When an As_Al^{×} center (next to 4 P) in Al4P2AsSb in R3m, #160 (periodic cell with 32 atoms) is calculated with PBEsol+D3, the theoretical energy separation between the highest filled and lowest empty states is 0.000 eV.
When a sheet of FeNiI4 is calculated with revPBE (remark: doubtful: the moment doesn't fit the electron count, so bands are partly filled on this k-mesh), the theoretical energy separation between the highest filled and lowest empty states is 0.000 eV.
When ordered Sn0.125Ge0.875 in I-42m, #121 is calculated with HSEsol, the theoretical energy separation between the highest filled and lowest empty states is 0.122 eV.
When Y2Sc3N5 in Immm is calculated with DFT-PBE, the theoretical energy separation between the highest filled and lowest empty states is 0.054 eV.
When a S_P center (site 1 of 3) in Ga4Al2N3P3 in P3m1, #156 (1-in-9 replacement) is calculated with hybrid DFT (HSE06) (remark: doubtful: the step to a band edge, which was taken from another method's bands, may not hold here), the theoretical energy separation between the highest filled and lowest empty states is 0.000 eV.
We ran WC on Si6CGe5 in Pmm2, #25 and found that its theoretical energy separation between the highest filled and lowest empty states is 0.137 eV.
When a vanadium-on-Mo substitution (site 3 of 4) in MoSSe in P3m1, #156 (25% V doping) is calculated with PBE+D2 (remark: doubtful: the moment doesn't fit the electron count, so bands are partly filled on this k-mesh), the theoretical energy separation between the highest filled and lowest empty states is 0.000 eV.
When a neutral V vacancy in a sheet of ZrV2O6H2 (33-atom cell) is calculated with hybrid DFT (HSE06), the theoretical energy separation between the highest filled and lowest empty states is 2.414 eV, the net spin magnetization integrated over the cell is 1 μB and the highest spin magnetic moment among all atomic sites is 0.528 μB.
When a V_In^{×} center in ordered In0.25Al0.75As in Amm2, #38 (periodic cell with 32 atoms) is calculated with PBE+D3(BJ), the theoretical energy separation between the highest filled and lowest empty states is 0.000 eV.
When a Sn_Bi center in BiSb3SeTe5 in Cm, #8 (1-in-4 replacement) is calculated with PBE+D3(BJ), the theoretical energy separation between the highest filled and lowest empty states is 0.000 eV.
When a neutral Cd-on-Zn antisite in CdHgZnTe3 in P3m1 (under -2.4% of biaxial strain in the (0001) plane (on the ordered crystal's own axes), 24-atom cell) is calculated with DFT-PBEsol, the theoretical energy separation between the highest filled and lowest empty states is 0.107 eV.
We ran LAK on a V_Se^{×} center in rock-salt PbSe (periodic cell with 32 atoms) and found that its theoretical energy separation between the highest filled and lowest empty states is 0.000 eV.
When a V_N^{×} center (site 1 of 4) in ordered In0.25Al0.75N in P3m1, #156 (periodic cell with 32 atoms) is calculated with hybrid DFT (HSE06), the theoretical energy separation between the highest filled and lowest empty states is 0.143 eV and the highest spin magnetic moment among all atomic sites is 0.052 μB.
When a Cl_S center (6-fold site) in CsSbS2 in P21/c, #14 (6.25% Cl doping) is calculated with HSE06@PBE, the theoretical energy separation between the highest filled and lowest empty states is 1.328 eV, the net spin magnetization integrated over the cell is 1 μB and the highest spin magnetic moment among all atomic sites is 0.260 μB.
We ran DFT (r2SCAN) on In3Ga2As3Sb2 in Cm, #8 and found that its theoretical energy separation between the highest filled and lowest empty states is 0.000 eV.
When a neutral Cu interstitial in GaAlNP in P3m1 (36-atom cell) is calculated with DFT (LDA), the theoretical energy separation between the highest filled and lowest empty states is 0.000 eV.
When a V_C^{×} center (site 1 of 2) in graphite (C) in P63/mmc, #194 (periodic cell with 36 atoms) is calculated with SCC-DFTB+LJ (tight binding), the theoretical energy separation between the highest filled and lowest empty states is 0.000 eV.
When a Ga_Zn center (site 3 of 3) in CdHg2Zn3Te6 in P3m1, #156 (1-in-9 replacement) is calculated with DFT-PBE, the theoretical energy separation between the highest filled and lowest empty states is 0.000 eV.
When a neutral Zn vacancy in MgZnO2 in R-3m (under +2.4% of biaxial strain in the (0001) plane ({111} on the underlying cubic axes), 28-atom cell) is calculated with PBE0, the theoretical energy separation between the highest filled and lowest empty states is 0.000 eV, the net spin magnetization integrated over the cell is 2 μB and the highest spin magnetic moment among all atomic sites is 0.184 μB.
We ran DFT (LDA) on 4H-SnSe2 (ε_biaxial = -3%, strain plane (0001)) and found that its theoretical energy separation between the highest filled and lowest empty states is 0.042 eV.
When a Zn_Tl center in MgTlH3 in Pm-3m, #221 (1-in-8 replacement) is calculated with DFT-PBE, the theoretical energy separation between the highest filled and lowest empty states is 0.000 eV.
We ran DFT-PBE on a neutral Ga-on-In antisite (site 1 of 4) in In2GaSbAs2 in P3m1 (48-atom cell) and found that its theoretical energy separation between the highest filled and lowest empty states is 0.000 eV.
We ran DFT-PBE on a V_Si^{×} center (site 3 of 7) in ordered Ge0.125Si0.875 in P1, #1 (periodic cell with 32 atoms) and found that its theoretical energy separation between the highest filled and lowest empty states is 0.000 eV.
We ran DFT-PBE on In3Al2As4Sb in Cm and found that its theoretical energy separation between the highest filled and lowest empty states is 0.000 eV.